Computed values

CH2F2 on the bare RuAl(110) surface, molecular adsorbate, areal density 1.00 nm⁻² by r2SCAN+rVV10 → shortest nonbonded distance from adsorbate F to surface Ru 2.77 Å, largest change in C-F bond length on adsorption 0.008 Å, largest change in C-H bond length on adsorption -0.002 Å
SiF4 adsorbed on Ru(0001), with a full layer of H in fcc hollows, coverage 0.99 per nm², intact by r2SCAN+rVV10 → shortest nonbonded distance from adsorbate F to surface Ru 3.57 Å, largest change in Si-F bond length on adsorption 0.002 Å